crystal, case, method, remark, quadrupole coupling C_Q of ¹⁷O [MHz]
amorphous InGaZnO4 of low density (4.75 g/cm³), "O atom (bonded to 2 Ga and 1 Zn; 2.81 Å from the defect) at an O vacancy holding one H (charge -1; as H on metal; the missing O was bonded to 1 Ga and 2 Zn; nearest metals Ga at 1.8 Å, Zn at 2.3 Å, Zn at 2.7 Å, In at 3.1 Å and Ga at 3.8 Å)", LAK on r²SCAN geometries, "such values missed their lab check; a learned potential made the glass; metals trap two of the electrons, and in HSE06 such forms are almost never as stable as charge +1", 5.04